Simulation summary

* trigonal Ti₃Mo₃Al₂C₄ (space group No. 164), at 8 GPa: TPSS (remark: doubtful: the average over energy may be far from the value at the Fermi level itself, and can even change the other way) density of states within about 0.4 eV of the Fermi level 0.434 states/eV per atom